Computed values

K2AgBi (Cmcm), at T = 300 K; r²SCAN+rVV10; 3rd-order/2nd-order force ratio in percent for thermal displacements with classical statistics 28; percent 4-phonon contribution to τ⁻¹ of heat-carrying phonons 19; wave-like tunneling share of κ_L in percent 10